With DFT-r2SCAN, we obtain for FePSe (P21/c) a shear elastic modulus of 126 GPa and a Young's modulus of elasticity of 293 GPa.
With DFT-r2SCAN, we obtain for ScVIr5SnB2 (Pmc21) a calculated energy gap of 0.0 eV.
With r2SCAN+rVV10, we obtain for Zr2Ag9As5 (P21/m) (treated as non-magnetic) an atomic volume of 18 Å^3/atom.
Calculations on WFeBi2 (P-3m1) with r2SCAN+rVV10 (remark: the magnetic order is undecided) yield a maximum magnetic moment on an individual atom of 2.92 Bohr magnetons, a magnetization of 0.28 T and a magnitude of the spin polarisation P at the Fermi energy of 1 %.